Relaxed structures from a DFT study of one Si atom on free-standing pristine monolayer 1H-WSe2

They can include metastable forms, forms that only their symmetry keeps from distorting, and reference structures, such as a clean host or a free molecule. Many lattices were held, and may come from another functional. Learned potentials proposed many of the starting structures, and made any amorphous part.

A sheet (54 Se, 1 Si and 27 W atoms, net moment 2 μB), relaxed in r2SCAN+rVV10:
82
Lattice="14.869 8.5846 0 -14.869 8.5846 0 0 0 17" pbc="T T F"
Se -1.629 0.974 5.673
Se 1.673 0.966 5.686
Se -6.591 3.83 5.683
Se -3.285 3.826 5.688
Se 0.021 3.829 5.684
Se 3.325 3.828 5.684
Se 6.629 3.828 5.688
Se -11.542 6.689 5.684
Se -8.241 6.689 5.686
Se -4.937 6.688 5.684
Se -1.633 6.688 5.684
Se 1.671 6.689 5.686
Se 4.973 6.689 5.683
Se 8.271 6.687 5.672
Se 11.584 6.689 5.704
Se -6.59 9.547 5.684
Se -3.285 9.549 5.686
Se 0.021 9.548 5.684
Se -9.892 9.55 5.684
Se 3.323 9.551 5.684
Se 6.627 9.552 5.685
Se 9.928 9.559 5.672
Se -4.943 12.404 5.672
Se -1.626 12.405 5.673
Se 1.671 12.413 5.688
Se 4.975 12.413 5.684
Se 0.029 15.272 5.672
W -3.286 1.911 7.345
W 0.018 1.922 7.346
W 3.326 1.921 7.347
W -8.243 4.78 7.348
W -4.94 4.781 7.348
W -1.63 4.781 7.348
W 1.673 4.78 7.348
W 4.974 4.783 7.347
W 8.288 4.786 7.345
W -13.196 7.638 7.346
W -9.893 7.644 7.348
W -6.588 7.641 7.348
W -3.285 7.64 7.348
W 0.018 7.642 7.348
W 3.324 7.645 7.348
W 6.627 7.639 7.345
W 9.9 7.661 7.335
W 13.268 7.66 7.336
W -8.24 10.502 7.348
W -4.941 10.505 7.346
W -1.629 10.505 7.346
W 1.671 10.502 7.348
W 4.973 10.506 7.347
W 8.283 10.507 7.345
W -3.286 13.329 7.335
W 0.012 13.371 7.346
W 3.326 13.368 7.348
Se -1.629 0.967 9.012
Se 1.672 0.965 9.007
Se -6.59 3.827 9.011
Se -3.285 3.822 9.007
Se 0.021 3.827 9.011
Se 3.325 3.827 9.012
Se 6.632 3.83 9.006
Se -11.544 6.69 9.011
Se -8.241 6.688 9.011
Se -4.937 6.687 9.012
Se -1.634 6.688 9.012
Se 1.672 6.689 9.01
Se 4.975 6.69 9.01
Se 8.278 6.691 9.013
Se 11.583 6.689 8.967
Se -6.589 9.549 9.011
Se 0.019 9.549 9.011
Se -9.892 9.551 9.012
Se -3.285 9.55 9.008
Se 3.324 9.552 9.012
Se 6.628 9.551 9.006
Se 9.928 9.551 9.013
Se -4.936 12.409 9.014
Se -1.634 12.409 9.013
Se 1.668 12.414 9.007
Se 4.975 12.412 9.011
Se 0.023 15.276 9.015
Si 11.553 6.677 11.328

A sheet (54 Se, 1 Si and 27 W atoms, net moment 2 μB), relaxed in r2SCAN+rVV10:
82
Lattice="14.869 8.5846 0 -14.869 8.5846 0 0 0 17" pbc="T T F"
Se -1.653 0.954 5.773
Se -6.612 3.816 5.792
Se -3.307 3.825 5.77
Se 0.001 3.825 5.77
Se 3.306 3.817 5.791
Se 6.609 3.816 5.795
Se -11.567 6.678 5.797
Se -8.263 6.678 5.796
Se -4.959 6.68 5.794
Se -1.653 6.675 5.798
Se 1.653 6.68 5.794
Se 4.956 6.678 5.795
Se 8.261 6.678 5.798
Se 11.556 6.671 5.771
Se -13.209 9.535 5.77
Se -9.91 9.539 5.794
Se -6.61 9.538 5.799
Se -3.306 9.537 5.796
Se -0.001 9.536 5.796
Se 3.303 9.538 5.799
Se 6.604 9.538 5.794
Se 9.902 9.535 5.771
Se -4.959 12.397 5.794
Se -1.654 12.397 5.792
Se 1.653 12.396 5.794
Se 4.954 12.4 5.795
Se 0.006 15.255 5.771
W -3.307 1.909 7.425
W 0.001 1.909 7.425
W 3.299 1.906 7.449
W -4.953 4.766 7.45
W -1.653 4.753 7.449
W 1.647 4.766 7.449
W -13.232 7.639 7.449
W 9.925 7.639 7.45
W 13.216 7.629 7.426
W 8.264 10.49 7.45
W -0.002 13.358 7.45
W -8.263 4.769 7.457
W 4.957 4.77 7.456
W 8.261 4.768 7.458
W -9.914 7.633 7.458
W -6.611 7.629 7.46
W -3.307 7.629 7.458
W 0.001 7.629 7.458
W 3.304 7.629 7.46
W 6.608 7.632 7.458
W -8.262 10.494 7.46
W -4.956 10.492 7.46
W -1.653 10.491 7.457
W 1.649 10.492 7.46
W 4.956 10.494 7.46
W -3.305 13.359 7.45
W 3.301 13.353 7.458
Si -1.652 0.956 9.102
Se 1.631 0.96 9.111
Se -6.606 3.813 9.115
Se -3.299 3.795 9.112
Se -0.006 3.795 9.111
Se 3.299 3.813 9.115
Se 6.607 3.818 9.122
Se -11.577 6.684 9.115
Se -8.264 6.676 9.122
Se -4.956 6.669 9.12
Se -1.653 6.663 9.115
Se 1.649 6.669 9.119
Se 4.957 6.676 9.122
Se 8.271 6.683 9.115
Se 11.578 6.692 9.112
Se -9.921 9.541 9.119
Se -6.61 9.538 9.123
Se -3.303 9.537 9.122
Se -0.003 9.536 9.122
Se 3.303 9.538 9.122
Se 6.615 9.54 9.119
Se 9.932 9.544 9.112
Se -4.953 12.405 9.12
Se -1.653 12.404 9.116
Se 1.646 12.405 9.12
Se 4.955 12.402 9.122
Se -0.016 15.277 9.112
Se -1.648 0.962 11.23

A sheet (54 Se, 1 Si and 27 W atoms), relaxed in r2SCAN+rVV10:
82
Lattice="14.869 8.5846 0 -14.869 8.5846 0 0 0 17" pbc="T T F"
Se 1.635 6.903 6.74
Se -9.732 9.415 6.738
Se -3.357 3.813 6.825
Se 6.561 3.786 6.84
Se -0.013 4.039 6.803
Se -8.213 6.609 6.825
Se 8.201 6.645 6.843
Se -4.956 6.66 6.834
Se -1.674 6.736 6.837
Se 4.905 6.652 6.84
Se -13.087 9.421 6.84
Se 13.038 9.404 6.754
Se -6.57 9.509 6.833
Se 6.56 9.508 6.829
Se 9.812 9.502 6.819
Se -3.319 9.55 6.826
Se -0.039 9.618 6.827
Se 3.295 9.594 6.835
Se -5.006 12.38 6.829
Se -1.697 12.418 6.836
Se 1.639 12.42 6.84
Se 4.959 12.385 6.821
Se 8.242 12.36 6.831
Se -3.388 15.211 6.827
Se -0.018 15.241 6.836
Se 3.357 15.214 6.827
Se 3.196 3.743 6.91
Si -0.93 1.949 8.5
W 1.326 2.671 8.501
W -4.987 4.747 8.499
W 4.915 4.746 8.502
W -1.746 4.835 8.5
W 1.587 5.187 8.501
W -9.826 7.575 8.499
W -6.593 7.597 8.499
W 6.549 7.608 8.502
W 9.849 7.608 8.501
W -3.322 7.655 8.499
W -0.011 7.734 8.5
W 3.281 7.694 8.501
W -11.246 10.208 8.501
W -8.222 10.443 8.501
W -4.956 10.484 8.5
W -1.691 10.523 8.499
W 1.628 10.527 8.499
W 4.948 10.504 8.5
W 8.197 10.456 8.5
W 11.405 10.473 8.5
W -6.657 13.316 8.501
W -3.374 13.334 8.5
W 3.332 13.335 8.499
W 6.611 13.309 8.499
W -0.033 13.36 8.499
W -1.726 16.094 8.5
W 1.679 16.085 8.499
Se 3.195 3.742 10.092
Se -3.358 3.814 10.174
Se -0.014 4.039 10.198
Se -8.212 6.609 10.172
Se 8.201 6.645 10.16
Se -4.956 6.659 10.163
Se -1.675 6.737 10.162
Se 4.904 6.653 10.164
Se -13.087 9.42 10.16
Se 13.038 9.404 10.246
Se -6.57 9.507 10.166
Se -3.318 9.55 10.172
Se 6.56 9.509 10.172
Se 9.812 9.503 10.181
Se -0.039 9.619 10.173
Se 3.294 9.595 10.165
Se -8.308 12.37 10.163
Se -5.005 12.379 10.172
Se -1.696 12.418 10.163
Se 1.64 12.421 10.157
Se 4.96 12.386 10.177
Se 8.242 12.361 10.167
Se -3.387 15.211 10.174
Se -0.018 15.24 10.163
Se 3.357 15.214 10.17
Se 1.634 6.903 10.261
Se -9.731 9.413 10.262

A sheet (54 Se, 1 Si and 27 W atoms), relaxed in r2SCAN+rVV10:
82
Lattice="14.869 8.5846 0 -14.869 8.5846 0 0 0 17" pbc="T T F"
Se -0.001 4.001 6.722
Se -11.405 6.584 6.723
Se 11.403 6.584 6.722
Se -6.579 3.798 6.838
Se -3.292 3.841 6.841
Se 3.29 3.84 6.841
Se 6.577 3.798 6.838
Se -8.205 6.653 6.836
Se -4.939 6.68 6.83
Se -1.661 6.738 6.836
Se 1.658 6.738 6.835
Se 4.937 6.679 6.829
Se 8.203 6.653 6.835
Se -9.899 9.514 6.842
Se -6.617 9.521 6.83
Se 6.615 9.521 6.829
Se 9.896 9.514 6.841
Se -3.317 9.553 6.83
Se -0.001 9.573 6.838
Se 3.315 9.553 6.83
Se -5.006 12.363 6.836
Se -1.682 12.399 6.842
Se 1.679 12.399 6.842
Se 5.004 12.364 6.836
Se -1.702 0.981 6.866
Se 1.699 0.982 6.866
Se -0.001 15.206 6.867
Si -0.001 0 8.499
W -3.346 1.931 8.5
W 3.343 1.931 8.5
W -0.001 2.3 8.5
W -8.223 4.747 8.5
W 8.221 4.747 8.5
W -4.939 4.781 8.5
W -1.626 4.837 8.5
W 1.623 4.837 8.5
W 4.937 4.781 8.5
W -12.878 7.435 8.5
W 12.876 7.434 8.5
W -9.869 7.573 8.5
W -6.58 7.623 8.5
W 6.578 7.623 8.5
W 9.867 7.573 8.5
W -3.313 7.66 8.5
W -0.001 7.676 8.5
W 3.311 7.66 8.5
W -8.261 10.47 8.5
W -4.979 10.47 8.5
W -1.673 10.503 8.5
W 1.67 10.502 8.5
W 4.977 10.471 8.5
W 8.259 10.471 8.5
W -3.377 13.344 8.5
W -0.002 13.307 8.5
W 3.375 13.344 8.5
Se -1.702 0.982 10.133
Se 1.699 0.982 10.133
Se -0.001 15.206 10.133
Se -6.579 3.798 10.162
Se -3.292 3.841 10.158
Se 3.29 3.841 10.158
Se 6.577 3.798 10.162
Se -8.205 6.653 10.164
Se -4.939 6.679 10.171
Se -1.661 6.738 10.164
Se 1.658 6.738 10.165
Se 4.937 6.679 10.17
Se 8.203 6.653 10.164
Se -9.899 9.514 10.159
Se -6.617 9.521 10.171
Se 6.615 9.521 10.17
Se 9.897 9.514 10.158
Se -3.317 9.553 10.171
Se -0.001 9.573 10.162
Se 3.315 9.553 10.17
Se -5.007 12.363 10.164
Se -1.682 12.399 10.159
Se 1.679 12.399 10.159
Se 5.005 12.364 10.165
Se -0.001 4.001 10.277
Se -11.405 6.584 10.278
Se 11.403 6.584 10.278

A sheet (54 Se, 1 Si and 27 W atoms), relaxed in r2SCAN+rVV10:
82
Lattice="14.869 8.5846 0 -14.869 8.5846 0 0 0 17" pbc="T T F"
Se -6.584 3.829 6.348
Se 3.319 3.829 6.292
Se -8.261 6.679 6.319
Se -4.939 6.65 6.345
Se 1.653 6.699 6.301
Se 4.965 6.696 6.285
Se 8.285 6.696 6.321
Se -9.9 9.537 6.303
Se -6.592 9.526 6.297
Se -3.291 9.533 6.318
Se -0.004 9.548 6.318
Se 3.296 9.57 6.296
Se 6.612 9.557 6.305
Se -8.245 12.406 6.286
Se -4.945 12.403 6.305
Se -1.635 12.424 6.347
Se 1.632 12.439 6.344
Se 4.953 12.425 6.318
Se -0.002 3.837 6.379
Se -1.659 6.646 6.361
Se -11.602 6.697 6.362
Se 11.594 6.713 6.419
Se -13.206 9.535 6.382
Se 9.955 9.555 6.42
Se -0.053 15.319 6.45
Se -3.285 3.749 6.45
Se -1.605 0.986 6.632
W 4.974 4.786 7.949
W 3.352 1.942 7.97
W -8.261 4.779 7.989
W -4.953 4.77 8.044
W 1.702 4.805 7.968
W 8.26 4.77 7.963
W -9.905 7.64 7.986
W -6.604 7.631 7.98
W -3.306 7.64 8
W 0.006 7.644 7.984
W 6.604 7.64 7.962
W 9.884 7.62 8.047
W 3.315 7.658 7.952
W -8.239 10.497 7.954
W -4.954 10.488 7.966
W -1.65 10.497 7.988
W 1.649 10.507 7.979
W 4.949 10.507 7.966
W 8.223 10.504 8.003
W -3.319 13.324 8.002
W -0.003 13.365 8.044
W 3.306 13.358 8.001
W 0.153 2.005 8.106
W -1.65 4.774 8.068
W -13.22 7.639 8.07
W 13.161 7.613 8.192
W 11.519 10.46 8.193
Se 6.613 3.818 9.616
Se 3.357 3.852 9.637
Se -8.255 6.688 9.647
Se 1.687 6.716 9.629
Se 4.956 6.689 9.615
Se -6.604 9.544 9.63
Se 0.007 9.548 9.646
Se 6.565 9.534 9.641
Se -9.869 9.558 9.631
Se -3.31 9.553 9.647
Se 3.306 9.55 9.629
Se -4.988 12.374 9.642
Se 4.96 12.398 9.647
Se 0.068 3.969 9.73
Se -11.527 6.665 9.675
Se -4.964 6.704 9.67
Se -1.648 6.727 9.674
Se 8.208 6.653 9.655
Se -13.061 9.531 9.732
Se 9.751 9.518 9.73
Se -1.662 12.379 9.675
Se 1.665 12.39 9.67
Se 8.232 12.411 9.676
Se -3.408 15.139 9.73
Se -3.319 3.851 9.761
Se 0.017 15.238 9.762
Se 12.59 9.178 10.257
Si -0.352 1.713 10.715

A sheet (54 Se, 1 Si and 27 W atoms), relaxed in r2SCAN+rVV10:
82
Lattice="14.869 8.5846 0 -14.869 8.5846 0 0 0 17" pbc="T T F"
Se 3.37 3.827 6.534
Se 0.095 4.037 6.467
Se 4.967 6.702 6.547
Se -13.113 9.476 6.469
Se -9.835 9.499 6.535
Se -8.224 6.646 6.61
Se 8.249 6.647 6.616
Se -11.582 6.685 6.626
Se -1.64 6.689 6.617
Se 1.689 6.787 6.551
Se -6.557 9.485 6.588
Se -3.28 9.513 6.621
Se 6.569 9.545 6.604
Se 9.815 9.461 6.621
Se -0.004 9.582 6.592
Se 3.29 9.605 6.571
Se -8.222 12.37 6.55
Se -4.936 12.376 6.597
Se -1.65 12.429 6.643
Se 4.963 12.433 6.604
Se 1.631 12.456 6.619
Se -4.909 6.591 6.655
Se 11.549 6.705 6.72
Se 8.302 12.373 6.672
Se -0.089 15.322 6.702
Se -1.653 1.002 6.944
Se -3.236 3.666 6.85
W 0.4 2.207 8.082
W 4.999 4.779 8.196
W 1.739 4.878 8.195
W -9.882 7.637 8.248
W 3.332 7.689 8.221
W -11.473 10.465 8.184
W -8.227 10.461 8.223
W -6.615 13.303 8.249
W -1.472 4.849 8.329
W -6.573 7.599 8.278
W -3.277 7.61 8.3
W 6.572 7.616 8.251
W -13.234 7.669 8.287
W 0.025 7.681 8.256
W 8.181 10.438 8.321
W -4.943 10.467 8.264
W -1.642 10.5 8.281
W 1.644 10.53 8.259
W 4.92 10.522 8.255
W -3.339 13.323 8.305
W 6.615 13.342 8.291
W 0 13.386 8.317
W 3.307 13.368 8.278
W -4.934 4.728 8.362
W 9.806 7.6 8.357
W 11.186 10.242 8.519
W -1.718 16.154 8.471
Si -1.557 2.337 9.239
Se 3.382 3.817 9.834
Se 1.717 1.029 9.878
Se 8.153 6.585 9.947
Se -11.549 6.709 9.919
Se -8.252 6.677 9.932
Se 4.935 6.662 9.891
Se 1.716 6.754 9.893
Se -9.874 9.54 9.897
Se -6.598 9.518 9.917
Se -3.294 9.536 9.94
Se 6.489 9.51 9.937
Se 0.018 9.568 9.935
Se 3.288 9.568 9.915
Se -4.99 12.347 9.941
Se -8.27 12.363 9.887
Se 1.664 12.416 9.949
Se 4.946 12.412 9.943
Se 0.251 3.986 10.008
Se -4.934 6.67 9.976
Se -1.591 6.739 9.976
Se -1.655 12.393 9.959
Se 8.229 12.374 9.981
Se -3.432 15.141 10.024
Se 0.034 15.271 10.018
Se -3.277 3.83 10.102
Se 9.568 9.397 10.153
Se 12.738 9.199 10.533

A sheet (54 Se, 1 Si and 27 W atoms), relaxed in r2SCAN+rVV10:
82
Lattice="14.869 8.5846 0 -14.869 8.5846 0 0 0 17" pbc="T T F"
Se -12.885 9.174 6.422
Se -9.7 9.42 6.738
Se 3.397 15.126 6.85
Se 3.107 3.695 6.879
Se 6.574 3.803 6.854
Se -0.187 4.127 6.882
Se -8.196 6.6 6.882
Se 4.892 6.646 6.885
Se 1.596 6.735 6.921
Se 8.251 6.69 6.902
Se 11.57 6.72 6.925
Se -6.546 9.517 6.89
Se 3.28 9.522 6.929
Se 6.592 9.513 6.911
Se -3.306 9.56 6.929
Se 4.968 12.343 6.901
Se -4.964 12.415 6.886
Se -1.671 12.402 6.92
Se 1.644 12.368 6.907
Se 8.26 12.369 6.943
Se -0.047 15.228 6.876
Se -3.349 3.837 7.035
Se -4.953 6.665 6.956
Se -1.72 6.747 7.006
Se -0.029 9.545 6.952
Se 9.946 9.568 6.962
Se -1.465 1.051 7.099
W 0.964 2.199 7.924
W -11.334 10.23 8.405
W 1.706 16.148 8.426
W 4.884 4.71 8.509
W 8.228 4.758 8.532
W -9.837 7.591 8.502
W -8.229 10.459 8.513
W 1.529 4.893 8.605
W -6.611 7.62 8.577
W 3.27 7.613 8.587
W 6.562 7.597 8.554
W 9.9 7.645 8.589
W -3.357 7.699 8.639
W -0.027 7.669 8.645
W -4.955 10.52 8.57
W -1.674 10.517 8.605
W 1.636 10.492 8.595
W 4.945 10.465 8.58
W 8.224 10.463 8.601
W 3.324 13.299 8.56
W 6.596 13.311 8.58
W -3.333 13.372 8.567
W 0.003 13.353 8.562
W -1.636 16.175 8.614
W -3.37 1.945 8.718
W -5.021 4.778 8.652
W -1.806 4.904 8.737
Si -0.905 2.454 9.325
Se -13.176 9.554 9.96
Se 3.249 3.662 10.084
Se 6.551 3.795 10.166
Se -8.266 6.645 10.226
Se 4.919 6.588 10.203
Se 8.218 6.648 10.209
Se -11.543 6.675 10.156
Se -9.818 9.466 10.215
Se 3.294 9.525 10.247
Se 6.564 9.48 10.243
Se -6.609 9.553 10.217
Se -5 12.426 10.221
Se -1.666 12.442 10.238
Se 1.65 12.407 10.24
Se 4.942 12.369 10.249
Se 0.071 15.277 10.191
Se -5.014 6.716 10.292
Se 1.646 6.731 10.322
Se -1.733 6.829 10.346
Se 9.821 9.512 10.302
Se -3.34 9.616 10.281
Se -0.017 9.59 10.282
Se 8.188 12.363 10.278
Se -3.336 15.24 10.252
Se -3.459 3.874 10.395
Se 13.045 9.383 10.525
Se -0.094 4.168 10.578

A sheet (54 Se, 1 Si and 27 W atoms), relaxed in r2SCAN+rVV10:
82
Lattice="14.869 8.5846 0 -14.869 8.5846 0 0 0 17" pbc="T T F"
Si -0.35 1.704 6.28
Se 12.585 9.18 6.745
Se -3.318 3.849 7.24
Se 0.02 15.238 7.238
Se 0.07 3.962 7.272
Se 8.209 6.649 7.349
Se -11.522 6.663 7.327
Se -4.961 6.701 7.333
Se -1.646 6.723 7.328
Se -13.054 9.529 7.273
Se 9.749 9.515 7.271
Se -1.661 12.376 7.326
Se 1.668 12.387 7.331
Se 8.234 12.409 7.326
Se -3.407 15.135 7.272
Se 3.361 3.85 7.368
Se -8.252 6.686 7.355
Se 1.689 6.713 7.375
Se 4.959 6.686 7.39
Se -6.601 9.541 7.376
Se -3.307 9.55 7.356
Se 0.009 9.544 7.357
Se 3.308 9.547 7.375
Se 6.566 9.532 7.363
Se -9.864 9.556 7.374
Se -8.253 12.4 7.39
Se -4.985 12.37 7.363
Se 4.964 12.394 7.355
W 13.162 7.611 8.807
W 11.516 10.459 8.808
W 0.155 2 8.894
W -1.648 4.77 8.933
W -13.216 7.637 8.932
W 3.357 1.94 9.035
W -8.258 4.776 9.014
W -4.951 4.767 8.957
W 1.703 4.801 9.035
W -9.901 7.637 9.018
W -6.6 7.627 9.024
W -3.303 7.637 9.002
W 0.008 7.64 9.019
W 6.606 7.637 9.042
W 9.885 7.617 8.956
W -4.951 10.485 9.039
W -1.647 10.494 9.014
W 1.652 10.504 9.024
W 4.95 10.504 9.038
W 8.225 10.502 9
W -3.316 13.321 9
W -6.606 13.351 9.042
W -0.001 13.363 8.956
W 3.308 13.355 9.001
W 4.976 4.783 9.057
W 3.317 7.655 9.052
W -8.235 10.494 9.052
Se -1.606 0.983 10.367
Se -0.052 15.318 10.549
Se -3.284 3.746 10.551
Se 0 3.833 10.622
Se -1.656 6.642 10.641
Se 11.598 6.711 10.582
Se -13.204 9.532 10.621
Se 9.956 9.553 10.583
Se 3.269 15.278 10.64
Se -6.581 3.826 10.655
Se 3.32 3.827 10.714
Se -4.936 6.646 10.658
Se -8.257 6.675 10.685
Se 1.654 6.696 10.702
Se 4.966 6.694 10.72
Se 8.287 6.694 10.683
Se -9.897 9.533 10.702
Se -6.588 9.521 10.708
Se -3.287 9.528 10.686
Se -0.001 9.545 10.685
Se 3.298 9.568 10.708
Se 6.614 9.555 10.699
Se -8.243 12.403 10.72
Se -4.941 12.4 10.699
Se -1.631 12.422 10.655
Se 1.634 12.436 10.657
Se 4.955 12.423 10.684

A sheet (54 Se, 1 Si and 27 W atoms), relaxed in r2SCAN+rVV10:
82
Lattice="14.869 8.5846 0 -14.869 8.5846 0 0 0 17" pbc="T T F"
Se -0.058 15.657 6.365
Se -1.681 1.342 6.527
Se 11.356 6.562 6.568
Se -3.346 3.984 6.733
Se 9.862 9.586 6.717
Se 3.3 3.823 6.838
Se -6.635 3.852 6.782
Se 0.027 3.924 6.804
Se 8.167 6.644 6.751
Se -8.266 6.683 6.832
Se -4.969 6.739 6.835
Se 4.929 6.653 6.839
Se -9.925 9.526 6.846
Se 6.567 9.532 6.804
Se -13.177 9.553 6.808
Se -6.604 9.551 6.848
Se -8.271 12.374 6.818
Se -1.638 6.747 6.861
Se 1.647 6.704 6.879
Se 3.307 9.504 6.895
Se -3.275 9.555 6.901
Se -4.929 12.361 6.861
Se 4.929 12.377 6.895
Se 3.286 15.192 6.882
Se 0.026 9.549 7.003
Se 1.615 12.349 7.1
Se -1.509 12.374 7.054
W 12.812 7.96 7.929
W -3.332 2.06 8.336
W 9.851 7.612 8.348
W -0.009 1.957 8.382
W 8.243 10.51 8.419
W 3.285 1.921 8.5
W 4.963 4.745 8.498
W -8.239 4.77 8.492
W -4.981 4.805 8.457
W -1.683 4.811 8.466
W 1.664 4.786 8.512
W 8.243 4.772 8.464
W -9.91 7.607 8.503
W -6.626 7.648 8.506
W -3.318 7.632 8.536
W 3.324 7.591 8.547
W 6.603 7.618 8.469
W -13.177 7.653 8.501
W 4.978 10.445 8.538
W -8.265 10.489 8.502
W -4.962 10.475 8.54
W -3.278 13.368 8.502
Si -0.508 14.968 8.499
W 0.007 7.606 8.585
W 3.342 13.32 8.621
W -1.698 10.448 8.655
W 1.77 10.393 8.668
W 0.084 12.84 9.073
Se 11.615 6.813 9.949
Se 13.155 9.531 9.902
Se 9.935 9.555 10.001
Se 1.583 0.971 10.12
Se -3.332 3.834 10.11
Se -0.033 3.802 10.11
Se 8.289 6.693 10.104
Se 6.677 9.516 10.143
Se -4.976 12.443 10.143
Se 8.282 12.381 10.125
Se 3.307 3.806 10.172
Se -1.679 6.643 10.2
Se 1.671 6.635 10.223
Se 5.004 6.634 10.17
Se -11.532 6.703 10.196
Se -8.256 6.669 10.166
Se -4.991 6.664 10.165
Se -9.93 9.533 10.157
Se -6.636 9.542 10.187
Se -8.247 12.397 10.157
Se 5.063 12.368 10.2
Se 3.43 9.418 10.27
Se -3.379 9.474 10.253
Se 0.016 9.47 10.288
Se -1.855 12.277 10.434
Se 1.973 12.181 10.477
Se 0.313 15.015 10.635
